Simulation summary

Ga3AlAs4 (Cm), (010) surface, 4.1 Å film; SCAN; ionization potential: 5.80 eV
Nb3ZrC4(11-20) (R-3m), thickness t = 8.0 Å; PET-OMAD-S (machine-learned potential); surface energy: 3.32 J/m2
potassium metatantalate (KTaO3) (Pm-3m); PBE; calculated widest gap near the Fermi level: 2.169 eV; calculated gap between filled and empty levels: 2.169 eV [expt.: band gap 3.5 eV (perovskite, approximate)]
CoFe3(010) (Cmmm), thickness t = 4.0 Å; PBE; surface energy: 2.31 J/m2